Calculated properties

crystal & space group & functional & computed direct gap Eg^dir [eV] \\
\hline
Tl4SnSe3S & Cc, no. 9 & HSE & 1.82 \\